First-principles data

When ordered Hf0.25Zr0.75O2 (I-42m) (-0.75% equibiaxial strain in (110)) is calculated with PET-OMat-S (machine-learned potential), the elastic strain energy is 1.130 meV per atom and the direction-averaged in-plane stress σip (positive for tension) is -2.100 GPa. When Be2YN2Cl (P-6m2) (+0.8% equibiaxial strain in (0001)) is calculated with PBE, the elastic strain energy is 1.327 meV per atom and the direction-averaged in-plane stress σip (positive for tension) is 2.584 GPa. When ordered Sn0.3Ge0.3Si0.4 (Imm2) (+1.5% equibiaxial strain in (001)) is calculated with GFN1-xTB (tight binding), the elastic strain energy is 3.099 meV per atom and the direction-averaged in-plane stress σip (positive for tension) is 1.298 GPa. We ran rev-vdW-DF2 on a nanosheet of SnSSe (+1.2% equibiaxial in-plane strain) and found that its elastic strain energy is 2.906 meV per atom and its avg. in-plane σ2D (tension > 0) is 0.905 N/m.